Simulation summary

According to GGA-PBEsol, Sr4Zn [Pm-3m] has an intrinsic resistivity at 300 K of 95.0 μΩ cm. At the GGA-PBEsol level, CaAg3Si [I4mm] shows an intrinsic resistivity at 300 K of 17.3 μΩ cm. According to GGA-PBEsol, Ti2Al5 [C2/m] has an intrinsic resistivity at 300 K of 35.6 μΩ cm. At the GGA-PBEsol level, Sr2MgIn3 [Cm] shows an intrinsic resistivity at 300 K of 44.8 μΩ cm. According to r²SCAN, Hf2SiAs3 [P-4m2] has an intrinsic resistivity at 300 K of 32.5 μΩ cm. According to GGA-PBEsol, MgTaCu2 [P4/mmm] has an intrinsic resistivity at 300 K of 16.5 μΩ cm. According to r²SCAN, TaVMo2 [Cmmm] has an intrinsic resistivity at 300 K of 8.7 μΩ cm. According to r²SCAN, InZnGaAl2 [I4mm] has an intrinsic resistivity at 300 K of 13.4 μΩ cm. At the GGA-PBEsol level, La2SbTe [P4/mmm] shows an intrinsic resistivity at 300 K of 22.3 μΩ cm. According to GGA-PBEsol, Cu3Rh [P63/mmc] has an intrinsic resistivity at 300 K of 16.6 μΩ cm. According to GGA-PBEsol, IrAu3 [I4/mmm] has an intrinsic resistivity at 300 K of 15.4 μΩ cm. At the r²SCAN level, HfRu2Sb [P4/mmm] shows an intrinsic resistivity at 300 K of 52.3 μΩ cm. According to r²SCAN, HfTi2VN4 [P3m1] has an intrinsic resistivity at 300 K of 91.0 μΩ cm. According to r²SCAN, YAu5 [P4/mmm] has an intrinsic resistivity at 300 K of 15.4 μΩ cm. At the r²SCAN level, Mo2SiGe3 [Amm2] (remark: doubtful) shows an intrinsic resistivity at 300 K of 24.0 μΩ cm. According to GGA-PBEsol, Y2ScAg [P4mm] has an intrinsic resistivity at 300 K of 67.7 μΩ cm. At the GGA-PBEsol level, NiCu2 [P-3m1] shows an intrinsic resistivity at 300 K of 2.9 μΩ cm. According to GGA-PBEsol, D022 TaNi3 has an intrinsic resistivity at 300 K of 9.5 μΩ cm. According to GGA-PBEsol, BaSrCuAg [F-43m] has an intrinsic resistivity at 300 K of 28.7 μΩ cm. According to GGA-PBEsol, copper germanide (Cu3Ge) [I4/mmm] has an intrinsic resistivity at 300 K of 7.3 μΩ cm. At the GGA-PBEsol level, HfNb3Mo2N6 [P3m1] shows an intrinsic resistivity at 300 K of 63.2 μΩ cm. At the GGA-PBEsol level, Ca2PtAu [P4/mmm] shows an intrinsic resistivity at 300 K of 11.1 μΩ cm. At the r²SCAN level, BaSrZn2Ge2 [P-3m1] (remark: doubtful) shows an intrinsic resistivity at 300 K of 85.6 μΩ cm. According to r²SCAN, Zn3Al5 [Cmmm] has an intrinsic resistivity at 300 K of 4.1 μΩ cm.